| formula | symmetry | system | method | electronic DOS in a window of about ±0.2 eV centered on the Fermi energy [states/eV per atom] |
|---|---|---|---|---|
| YPdGe2 | P21/m | (010) surface, 8.5 Å film | r2SCAN meta-GGA | 0.454 |